PBEsol predicts that C3 Fe6 N2 in R-3m has a D(E) averaged from about 0.4 eV below to about 0.4 eV above E_F of 0.799 states/eV per atom, a VRH shear modulus G of 75.96 GPa, a VRH-averaged elastic modulus E of 209.6 GPa, a second-order elastic constant C11 of 387.6 GPa, a second-order elastic constant C12 of 287.8 GPa and a second-order elastic constant C13 of 221.2 GPa.
PBEsol predicts that Co4 Pt7 in P-1 (remark: doubtful: the average over energy may be far from the value at the Fermi level itself, and can even change the other way) has a D(E) averaged from about 0.4 eV below to about 0.4 eV above E_F of 1.173 states/eV per atom.
PBEsol gives O12 Si2 Y5 in C2/m a D(E) averaged from about 0.4 eV below to about 0.4 eV above E_F of 0.528 states/eV per atom.
LDA gives Al2 Co2 Ga2 Mn1 in P4mm a D(E) averaged from about 0.4 eV below to about 0.4 eV above E_F of 0.659 states/eV per atom, a spin polarization near E_F of -31.74 % and a largest on-site spin moment of 1.378 μ_B.
PBEsol predicts that Ga1 N2 Ti3 in P63/mmc (external pressure of 5 GPa) has a D(E) averaged from about 0.4 eV below to about 0.4 eV above E_F of 0.461 states/eV per atom.
r2SCAN predicts that Pt6Co5Si in Cmmm has a D(E) averaged from about 0.4 eV below to about 0.4 eV above E_F of 0.722 states/eV per atom, a spin polarization near E_F of -62.28 % and a largest on-site spin moment of 2.179 μ_B.
v2-sregTM gives Al1 Fe4 Si2 V1 in R3m a D(E) averaged from about 0.4 eV below to about 0.4 eV above E_F of 0.410 states/eV per atom.
PBEsol gives Cu1 Fe2 Ni9 in P4/mmm a D(E) averaged from about 0.4 eV below to about 0.4 eV above E_F of 0.913 states/eV per atom, a spin polarization near E_F of -54.88 % and a largest on-site spin moment of 2.794 μ_B.
r2SCAN+rVV10 predicts that Hf1 Se5 Te5 Zr4 in P3m1 has a D(E) averaged from about 0.4 eV below to about 0.4 eV above E_F of 0.224 states/eV per atom.
PBEsol gives HfScIr2 in P42/mmc (remark: doubtful: the cells may differ in a second way, such as a distortion that only some of them made, so their differences needn't come from the stated change) a D(E) averaged from about 0.4 eV below to about 0.4 eV above E_F of 0.692 states/eV per atom.
r2SCAN gives Ga1 In7 N5 Sb3 in R3m a D(E) averaged from about 0.4 eV below to about 0.4 eV above E_F of 0.203 states/eV per atom.
HISS predicts that N1 Ti8 in P42/mnm has a D(E) averaged from about 0.4 eV below to about 0.4 eV above E_F of 0.791 states/eV per atom.
PBEsol predicts that Cu9 Ge1 Zn2 in P4/mmm has a D(E) averaged from about 0.4 eV below to about 0.4 eV above E_F of 0.279 states/eV per atom.
PBEsol predicts that Al2 Hf1 Ti2 Zn2 in P2/m has a D(E) averaged from about 0.4 eV below to about 0.4 eV above E_F of 0.731 states/eV per atom.
r2SCAN predicts that In3N2Sb in P31m has a D(E) averaged from about 0.4 eV below to about 0.4 eV above E_F of 0.199 states/eV per atom.
LDA predicts that In2 Mg1 Si1 Sn2 in Ibam has a D(E) averaged from about 0.4 eV below to about 0.4 eV above E_F of 0.382 states/eV per atom.
HSE06 predicts that Cu4 La3 Pd4 in Immm (+1.5% strain along the [100] axis, no transverse cell relaxation) has a D(E) averaged from about 0.4 eV below to about 0.4 eV above E_F of 0.360 states/eV per atom, a strain energy of 1.836 meV atom⁻¹ and a uniaxial stress σ (positive in tension) of 1.978 GPa.
PBEsol predicts that TiW2NbCo8 in P3m1 has a D(E) averaged from about 0.4 eV below to about 0.4 eV above E_F of 1.471 states/eV per atom, a spin polarization near E_F of -3.08 % and a largest on-site spin moment of 0.428 μ_B.
PBEsol gives N2 Sc3 Y1 in P63/mmc (biaxially strained by +2.4% in the (0001) plane) a D(E) averaged from about 0.4 eV below to about 0.4 eV above E_F of 0.756 states/eV per atom, a strain energy of 15.29 meV atom⁻¹ and an average of the two in-plane principal stresses (tension taken as positive) of 5.935 GPa.
r2SCAN predicts that C2 Hf1 N5 Nb6 in Imm2 has a D(E) averaged from about 0.4 eV below to about 0.4 eV above E_F of 0.403 states/eV per atom.
PBEsol gives As4 Ga3 N4 Sb5 in R3m (fixed In5Ga3N4As4 cell) a D(E) averaged from about 0.4 eV below to about 0.4 eV above E_F of 0.275 states/eV per atom.
SOGGA predicts that Mo4Au3O12 in Im-3 (-1% biaxial strain in the (001) plane) has a D(E) averaged from about 0.4 eV below to about 0.4 eV above E_F of 0.301 states/eV per atom.
PBEsol gives C2 N5 Ti7 in C2/m (external pressure of 8 GPa) a D(E) averaged from about 0.4 eV below to about 0.4 eV above E_F of 0.353 states/eV per atom.
LDA predicts that Mo3 Se7 Ta1 Te1 in P3m1 has a D(E) averaged from about 0.4 eV below to about 0.4 eV above E_F of 0.256 states/eV per atom.